Calculated properties

Within rev-vdW-DF2, cyclo[CH(O)CH2CHCHCHCH] adsorbed on Mo(110) is found to have a shortest O-Mo distance (adsorbate O, surface Mo) of 2.15 Å, a shortest C-Mo distance (adsorbate C, surface Mo) of 2.21 Å, a shortest H-Mo distance (adsorbate H, surface Mo) of 2.16 Å, an adsorbate O–C bond length of 1.49 Å and a d_max(C-C) within the adsorbate of 1.54 Å.

Within ωB97X-D3(BJ), gaseous AsF4⁻ (singlet, anion of: arsenic tetrafluoride) is found to have a zero-point energy of 0.219 eV, a lowest harmonic frequency of 155 cm^-1 and a max. harmonic vib. freq. of 668 cm^-1.

Within r2SCAN on r2SCAN+rVV10 geometries, a surface Si atom (bonded to F and 2 Si, and to O of the adsorbate; 1.4 Å below the adsorbate-free surface's top heavy atom; Si-F 1.61 Å, Si-Si 2.36 Å, Si-adsorbate O 1.61 Å) beside reacted H2O2 (split into 2 × OH (on Si)) on Si(100)-(2×1), with one F on each dimer atom (coverage 0.85 per nm²) (remark: other products may be lower) is found to have a ground-state Bader charge of Si of 1.71 e and a Bader atomic charge q(Si) in the core-hole final state, hole charge counted of 0.96 e.

cyclo[C(CH)CCCCHCH](ads) + O(ads) → cyclo[C(C)CCCCHCH](ads) + OH(ads) on Ru(10-15) was studied in rev-vdW-DF2 (remark: this method missed its lab check), where its activation barrier with respect to the separately adsorbed reactants equals 1.60 eV.